Calculated properties

According to ωB97M(2)//PBE0-D3(BJ), the gas-phase reaction CoCp(CO)2 → Co(CO)2 + Cp (remark: not checked against measurements; far from the other functionals) has a ΔHr(T = 298 K) of 474.9 kJ mol⁻¹.
According to r2SCAN, a Si dangling bond (backed by three N) with added H near the interface of SiO2 on Si3N4 (at a depth of 6.8 Å in amorphous Si3N4 from interface 1) (remark: one site in one model; a nearby site is lower; a lower state of another sort isn't counted; a lower structure may be missing; not checked against measurements) has an energy released on binding a free H atom, with the defect in charge state 0 both before and after of 3.79 eV.
According to PBEsol + Boltzmann transport with a constant relaxation time, C15 HfNi2 (r2SCAN-relaxed structure) (remark: the same calculation in r2SCAN missed its lab check on Hall coefficients for a constant mean free path; the mean Hall coefficient's sign depends on the scattering that is assumed) has a weak-field ordinary Hall coefficient at 295 K of 3.10 ×10⁻¹⁰ m³/C.
At the r2SCAN ΔSCF on r2SCAN+rVV10 geometries level, a surface Ru atom (bonded to H, 6 Al and 4 Ru, and to C and Zn of the adsorbate; 0.2 Å above the adsorbate-free surface's top heavy atom; one of 2 alike) beside intact adsorbed ZnEt2 on clean RuAl(110) surface (θ = 1.00 nm⁻²) (remark: its lab check passed, but had no case like this; at best metastable, as a reacted form is lower) shows a Ru 3d5/2 BE shift from the substrate signal of 0.29 eV, an initial-state part of BE(Ru 3d5/2) − BE(substrate Ru 3d5/2) of 0.39 eV and a Ru 3d5/2 XPS shift due to final-state effects, measured from the substrate's own peak of -0.10 eV.